Simulation summary

1. Ga0.375In0.625As/In0.625Ga0.375As0.5P0.5 heterostructure, pseudomorphic on In0.375Al0.625As(001): HSE06+SOC CBO (In0.625Ga0.375As0.5P0.5 − Ga0.375In0.625As) 0.249 eV, VBO (Ga0.375In0.625As − In0.625Ga0.375As0.5P0.5) 0.286 eV, calculated band gap of Ga0.375In0.625As 0.557 eV, calculated band gap of In0.625Ga0.375As0.5P0.5 1.09 eV
2. Na3OCl (100) (Pm-3m)/Si2CN4 (100) (Aea2): r2SCAN+rVV10 ideal work of separation 2.25 J/m2, smallest cross-interface atomic separation 1.61 Å, interfacial dipole energy -1.98 eV